Simulation summary

Q: What does PBEsol give for Pb2RuSnO6 [C2/m]?
A: The DOS within ~0.2 eV of E$_{F}$ is 0.447 states/eV per atom, the near-E$_{F}$ spin polarization is -92.61 % and the largest atomic spin magnetic moment is 1.292 Bohr magnetons.

Task: estimate the LDA (VWN) result for CuIn2Sn2 [C2/c] (remark: doubtful: the k-mesh, or the interpolation on it, may be too coarse).
Answer: DOS within ~0.2 eV of E$_{F}$ 0.349 states/eV per atom

Q: What does PBE give for Bi$_{2}$FeAlO$_{6}$ (bismuth iron aluminum oxide) [P4/mmm]?
A: The DOS within ~0.2 eV of E$_{F}$ is 0.323 states/eV per atom, the near-E$_{F}$ spin polarization is -58.11 % and the largest atomic spin magnetic moment is 2.150 Bohr magnetons.

Q: What does rev-vdW-DF2 give for Li$_{2}$Zn$_{2}$AlSb (lithium zinc aluminum antimonide) [R3m]?
A: The DOS within ~0.2 eV of E$_{F}$ is 0.261 states/eV per atom.

Q: What does r2SCAN+D3(BJ) give for the Cu-Sn compound CuSn$_{4}$ [Ccce] (+3% biaxial strain in the (010) plane) (remark: doubtful)?
A: The DOS within ~0.2 eV of E$_{F}$ is 0.448 states/eV per atom and the strain energy E$_{s}$ is 14.27 meV atom⁻¹.

Task: estimate the PBE result for the Hg-In compound HgIn [P$\bar{6}$m2].
Answer: DOS within ~0.2 eV of E$_{F}$ 0.425 states/eV per atom

Task: estimate the PBEsol result for Ni$_{3}$CoGeSi$_{3}$ [Pm].
Answer: DOS within ~0.2 eV of E$_{F}$ 0.291 states/eV per atom

Q: What does LDA give for Mn$_{6}$SnGe (manganese tin germanide) [P4/mmm] (+1% uniaxial strain along [100]) (remark: not the ground state)?
A: The DOS within ~0.2 eV of E$_{F}$ is 1.102 states/eV per atom, the near-E$_{F}$ spin polarization is -20.23 % and the largest atomic spin magnetic moment is 2.559 Bohr magnetons.